Calculated properties

DFT (LDA) gives Cr2VTe4 (space group C2/m) (-3% biaxial strain in the (001) plane) a magnetic moment of 1.0 μB per atom.
DFT-PBE predicts that Ba3FeHg10 (space group Pmm2) has a magnetic moment of 0.1 μB per atom.
DFT-PBEsol gives NbV2MoS6 (space group R3) (+0.5% biaxial strain in the (0001) plane) a magnetic moment of 0.1 μB per atom.
DFT-PBE predicts that CrGa4 (space group C2/m) (+1% biaxial strain in the (001) plane) has a magnetic moment of 0.0 μB per atom.
DFT-PBEsol predicts that Zr3VO8 (space group Pm-3m) (at 8 GPa) has a magnetic moment of 0.1 μB per atom.
PBE+U predicts that CoNi3O4 (space group P2/m) (-0.75% uniaxial strain along [100]) has a magnetic moment of 0.1 μB per atom.
DFT-PBEsol predicts that cubic Mo4GaSe8 (-1.2% biaxial strain in the (110) plane) has a magnetic moment of 0.1 μB per atom.
DFT (LDA) predicts that La2ScV (space group Pmm2) (on the lattice of La2ScNb) has a magnetic moment of 0.3 μB per atom.
r2SCAN+rVV10 gives Mn2NCl (space group Pm) a magnetic moment of 0.0 μB per atom.
DFT-PBE predicts that Mn2SeSO8 (space group Amm2) (+1% biaxial strain in the (001) plane) has a magnetic moment of 0.8 μB per atom.
optB88-vdW predicts that Fe6PtNi (space group P4/mmm) has a magnetic moment of 2.1 μB per atom.
PBE+U gives LiMnVF6 (space group P321) a magnetic moment of 0.3 μB per atom.